Li (Im-3m)
functional: PBEsol
electron-phonon coupling constant λ: 0.465
electrons' mean free path at 300 K: 11.27 nm
measured: Li (phase not stated): electron–phonon coupling constant = 0.41 (empirical, from tunnelling, Tc and specific heat)